DFT results

Al₂PtIr [Pmmm] by optB88-vdW => theoretical VBM–CBM gap 0.0 eV
VMoWC₃ [P-6] by DFT (r2SCAN) => formation energy -0.2 eV per atom
ordered Zn₀.₅Cd₀.₅SnO₃ [R3] by DFT (r2SCAN) (remark: without LO-TO splitting) => highest phonon wavenumber at q = 0 (without LO–TO splitting) 707 cm⁻¹
PdSrAs [P6₃/mmc] by DFT (r2SCAN) => electrical resistivity at 300 K 35 uOhm cm